Formula	Symmetry	Functional	B0 [GPa]	measured
triclinic ZrWO5	P1	MACE-MPA-0 (machine-learned potential)	161	-
trigonal TiMoC	P31m	PET-MAD-S 1.6 (machine-learned potential)	205	-
nickel (Ni)	-	DFT-PBEsol	226	bulk modulus = 190 GPa (polycrystal, 300 K)
tetragonal InGa3As4	P-4m2	DFT-PBEsol	63	-
trigonal NbMoN2	P-3m1	DFT-PBE	327	-
hexagonal Ti4InAlO2	P-6m2	MACE-MPA-0 (machine-learned potential)	156	-
rhombohedral Hf3Zr2N5	R-3m	PET-OMAD-S (machine-learned potential)	255	-
tetragonal TiWRu2	P4/mmm	DFT-PBEsol	280	-